DFT results

- ferroelectric orthorhombic HfO2, H_i center, charge 0, spin 1/2, about C1 symmetry, nucleus: Hf with 7 O at 2.05 to 2.22 Å, 4.6 Å from the atom with the most spin: PBEsol on HSE06 geometries (remark: hardly checked against measurements for such a metal; this charge is never the stable one; the electron may be partly the host's own; the orbital term is left out, and may be large; the isotropic part lacks core polarization) isotropic hyperfine coupling constant of ¹⁷⁷Hf 30.9 MHz, dipolar ¹⁷⁷Hf hyperfine coupling constant T (A∥ = a_iso + 2T) 1.08 MHz
- ZrHfO4 [Pc], C_O center, polar orthorhombic phase, Hf and Zr in alternate (001) planes, charge -1, spin 1/2, on the O site with 2 Hf and 2 Zr at a mean 2.19 Å, about C1 symmetry, nucleus: Hf with 6 O at 2.08 to 2.31 Å and 1 C at 2.23 Å, 2.23 Å from the atom with the most spin: HSE06 hybrid DFT (remark: this charge is never the stable one; the isotropic part lacks core polarization) isotropic hyperfine coupling constant of ¹⁷⁷Hf 79.1 MHz, dipolar ¹⁷⁷Hf hyperfine coupling constant T (A∥ = a_iso + 2T) 11.6 MHz